DFT results

We ran PBEsol on MgPbSn4Se6 in P2/m (+1.2% shear strain between [001] and [010]) and found that its lowest zone-center optical phonon frequency (negative if imaginary) is 31.49 cm^-1.